DFT results

* amorphous InGaZnO4 of low density (5.53 g/cm³), Zn atom (bonded to 4 O at 1.87 to 2.15 Å), defect-free, quenched sample 7: LAK on r2SCAN geometries (remark: such values missed their lab check; a learned potential made the glass) zinc-67 quadrupolar coupling C_Q -31.8 MHz